Calculated properties

Lu3B2N4 [Immm]
functional: DFT-r2SCAN
theoretical density: 9.99 g/cm3
energy relative to competing phases: 127 meV/atom
atomization energy per atom: 6.54 eV/atom
DOS(E$_{F}$): 0.08 per eV per atom

SrAuSb [P6$_{3}$/mmc]
functional: r²SCAN+rVV10
magnetic moment: 0.00 Bohr magnetons per atom